Q: What does PBEsol give for a (10-11)-oriented surface of Mo4VW8 (space group #166) (t_film = 3.8 Å)?
A: The surface energy is 3.68 J/m².